We ran r2SCAN+rVV10 on 1T-PtSe2 (space group P-3m1) and found that its DOS at E_F is 0.210 states/eV per atom and its ⟨v_F⟩ is 3.967 10⁵ m/s. We ran DFT-PBE on orthorhombic WVS4 (space group Cmmm) and found that its DOS at E_F is 0.834 states/eV per atom and its spin polarisation in the vicinity of the Fermi level is 13.72 %.